{"formula": "GaAs", "sg": "F-43m", "case": "Ti on Ga's site at the As core of the Lomer edge dislocation, Burgers vector 1/2⟨110⟩, line along ⟨110⟩, glide plane (001), core structure: 5/7 ring, one defect per 16.0 Å of line", "xc": "DFT-r2SCAN", "remark": "the crystal between the cell's cores is strongly sheared", "distance from Ti to its nearest atom (in the bulk, charge 0) [Å]": 2.51, "Löwdin charge of Ti (in the bulk, charge 0) [e]": 0.92, "Hirshfeld moment of Ti (in the bulk, charge 0) [μB]": 0.88, "relaxation volume (in the bulk, charge 0) [Å³]": 5.9}